MnPt2Al (110) surface in P4/mmm, no. 123, slab thickness = 12.1 Å by PET-OMat-S (machine-learned potential) (remark: not the ground state) -> surface energy 1.5 J/m²